Simulation summary

formula  system  theory  remark  shortest bond from adsorbate Si to surface Ru [Å]  shortest bond from adsorbate H to surface Ru [Å]  longest Si-H bond length within the adsorbate [Å]
SiH$_3$ adsorbed on F-precovered Ru(0001) with 11.8 F atoms per nm²  simulation cell of 1.02 nm² in the surface plane  rev-vdW-DF2  an adsorbed state may be short-lived  2.40  1.77  1.65